Simulation summary

DFT (PBEsol) gives Mg6CuGa (space group Amm2, No. 38) (+2.25% shear strain between [100] and [010]) an elastic strain energy of 0.513 meV atom⁻¹ and a shear stress of 0.508 GPa. optB88-vdW predicts that Hf2Zr2CN3 (space group P3m1, No. 156) (+3% biaxial strain in the (0001) plane, other dimensions held) has a density of electronic states g(E) within roughly 0.2 eV on either side of the Fermi level of 0.261 states/eV per atom.